Calculated properties

crystal  space group  case  functional  remark  result
RbBa4Sb3O  I4/mcm  holes  r2SCAN + SOC  The undoped crystal's own electrons and holes change the coefficient by 10 μV/K or more up to 10¹⁸ per cm³ at 900 K, and the second set's often at heavier doping and lower temperature too. Those values hang on the gap, and on giving electrons and holes the same relaxation time. r2SCAN usually makes a gap too narrow. HSE06 gives these bands a gap of 1.51 eV  thermopower at room temperature for a doping level of 1e+18 cm⁻³ 569 μV/K; thermopower at room temperature for a doping level of 1e+19 cm⁻³ 372 μV/K; thermopower at room temperature for a doping level of 1e+20 cm⁻³ 192 μV/K; thermopower at room temperature for a doping level of 1e+21 cm⁻³ 60 μV/K
Zn4Se3S  P-43m  at 600 K  DFT-r2SCAN  -  percentage ratio of third-order to harmonic forces under classical thermal sampling 28; % of heat-carrying phonon scattering from 4ph processes 25; Wigner coherence term as a percentage of total κ$_{L}$ 4
BaGdO3  R-3c  -  DFT-r2SCAN  -  Δa/a$_{0}$ in percent at a ΔV/V$_{0}$ of 1% 0.29; percent change in lattice parameter c per 1% change in volume 0.41
AgScHfS$_{4}$  Imma  -  DFT-r2SCAN  -  root-mean-square displacement of Ag along one axis at 298 K 0.122 angstrom; root-mean-square displacement of Sc along one axis at 298 K 0.100 angstrom; root-mean-square displacement of Hf along one axis at 298 K 0.096 angstrom; root-mean-square displacement of S along one axis at 298 K 0.094 angstrom
ordered Sn$_{0.5}$Ge$_{0.5}$Te  R$\bar{3}$m  -  HSE06 + SOC  -  undoped electrical conductivity over relaxation time at room temperature 0.028 ×10¹⁸ per Ω m s; undoped electrical conductivity over relaxation time at 600 K 0.79 ×10¹⁸ per Ω m s; undoped electrical conductivity over relaxation time at 900 K 4.0 ×10¹⁸ per Ω m s
Rb2NaBiF6  Fm-3m, cubic  free carriers (electrons)  r2SCAN + SOC  -  thermopower at 600 K for a doping level of 1e+18 cm⁻³ -755 μV/K; thermopower at 600 K for a doping level of 1e+19 cm⁻³ -557 μV/K; thermopower at 600 K for a doping level of 1e+20 cm⁻³ -359 μV/K; thermopower at 600 K for a doping level of 1e+21 cm⁻³ -165 μV/K
B2 HoZn  -  -  DFT-r2SCAN  -  ω$_{p}$ 4.5 eV; rms Fermi velocity √⟨v_F²⟩ 0.42 ×10⁶ m/s; ω$_{log}$ 11 meV; root-mean-square phonon energy ħω_2 weighted by electron–phonon coupling 13 meV; λ⟨(ħω)²⟩ 110 meV²; phonon energy ħω where cumulative λ(ω) reaches λ/2 14 meV
MnAuO$_{3}$  P2$_{1}$/m  -  r2SCAN+U  -  F$_{vib}$(50 K) 69 meV/atom; F$_{vib}$(100 K) 67 meV/atom; F$_{vib}$(200 K) 58 meV/atom; F$_{vib}$(298 K) 41 meV/atom; F$_{vib}$(600 K) -45 meV/atom; F$_{vib}$(1000 K) -214 meV/atom